Simulation summary

At the r²SCAN level, an O atom (bonded to 3 Ga at 1.85 to 1.91 Å) in InGaZnO$_{4}$ (amorphous, low density, 4.75 g/cm³) (defect-free, quenched sample 5) (remark: such values missed their lab check; a learned potential made the glass) shows an electric quadrupole coupling constant C_Q of the O-17 nucleus of 2.53 MHz and an asymmetry η$_{Q}$ of the quadrupole coupling tensor of 0.73.